DFT results

Within DFT (r2SCAN), a (101) slab of Ni₁₆Ge₁₄BAs (space group Pm, No. 6) (without spin polarization) is found to have a surface energy of 1.42 J/m².
Se replacing N (Se_N) in Mg₆AsPN₂ (space group Imm2, No. 44) was studied in a hydrogen-like model (on r²SCAN+rVV10's band mass) (remark: a hydrogen-like estimate), where its Se's donor level below the conduction-band bottom, by HSE06 equals 0.01 eV and its defect's deepest level by HSE06, from the nearer band edge equals 0.01 eV.